First-principles data

Task: estimate the SevenNet-l3i5 (machine-learned potential) result for tetragonal Rh-Zn-In compound Rh<sub>2</sub>ZnIn<sub>2</sub>(100) surface (P4/mbm, No. 127) (d<sub>slab</sub> = 13.0 Å).
Answer: surface energy 1.39 J/m2

Task: estimate the PBEsol result for the (010) surface plane of triclinic BaSn<sub>2</sub>Te<sub>3</sub> (barium tin telluride) (P-1, No. 2) (d<sub>slab</sub> = 14.0 Å).
Answer: surface energy 0.29 J/m2

Task: estimate the r2SCAN result for tetragonal Y-Pd-Zn compound Y<sub>3</sub>PdZn<sub>2</sub>(110) surface (P4/mmm, No. 123) (d<sub>slab</sub> = 9.9 Å).
Answer: surface energy 1.16 J/m2

Task: estimate the PET-MAD-S 1.6 (machine-learned potential) result for the (010) Pb4SSeTe2 surface (#12) (thickness t = 6.6 Å).
Answer: surface energy 0.52 J/m2

Task: estimate the PBEsol result for trigonal Au-Cu-In-Sn compound Au<sub>3</sub>CuIn<sub>2</sub>Sn<sub>6</sub>(10-10) surface (P-3m1, No. 164) (d<sub>slab</sub> = 11.4 Å).
Answer: surface energy 0.60 J/m2

Q: What does PBEsol give for tetragonal Cs<sub>2</sub>Rb<sub>2</sub>OAt<sub>2</sub>(100) surface (I4/mmm, No. 139) (d<sub>slab</sub> = 11.3 Å)?
A: The surface energy is 0.15 J/m2.

Q: What does EAM (force field) give for tetragonal Ta-Ag compound Ta<sub>8</sub>Ag(100) surface (I4/mmm, No. 139) (d<sub>slab</sub> = 9.6 Å)?
A: The surface energy is 2.58 J/m2.

Q: What does HSE06 give for the (11-20) surface of InAl2PSb2 (P3m1) (4.3 Å film)?
A: The surface energy is 0.39 J/m2.

Task: estimate the PET-OMat-S (machine-learned potential) result for the (101) surface of Au5Ag4Ge (P4/mmm) (8.6 Å film).
Answer: surface energy 0.79 J/m2

Task: estimate the PBEsol result for the (010) surface plane of orthorhombic WAs<sub>2</sub> (tungsten arsenide) (Cmc2<sub>1</sub>, No. 36) (d<sub>slab</sub> = 5.9 Å).
Answer: surface energy 1.06 J/m2

Q: What does HSEsol give for the (010) surface plane of orthorhombic HfRuSi (hafnium ruthenium silicide) (Pnma, No. 62) (d<sub>slab</sub> = 8.1 Å) (remark: doubtful: it includes the strain energy of another functional's geometry)?
A: The surface energy is 3.03 J/m2.

Q: What does HSE06 give for the (010) surface plane of orthorhombic K<sub>2</sub>AuAgO<sub>4</sub> (potassium gold silver oxide) (Amm2, No. 38) (d<sub>slab</sub> = 10.7 Å)?
A: The surface energy is 0.20 J/m2.

Task: estimate the PET-MAD-S 1.6 (machine-learned potential) result for the (11-20) surface of MgSn4Te5 (R-3m) (4.4 Å film).
Answer: surface energy 0.15 J/m2

Task: estimate the vdW-DF2 result for tetragonal Pd-Au-Zn compound Pd<sub>3</sub>AuZn<sub>4</sub>(110) surface (P4/mmm, No. 123) (d<sub>slab</sub> = 10.2 Å) (remark: doubtful: it includes the strain energy of another functional's geometry).
Answer: surface energy 0.85 J/m2

Task: estimate the PBEsol result for orthorhombic Au-In compound AuIn(001) surface (Cmcm, No. 63) (d<sub>slab</sub> = 12.8 Å).
Answer: surface energy 0.92 J/m2

Q: What does WC give for the (110) surface of MgScHfFe (P4mm) (4.3 Å film) (remark: doubtful: it includes the strain energy of another functional's geometry)?
A: The surface energy is 1.49 J/m2.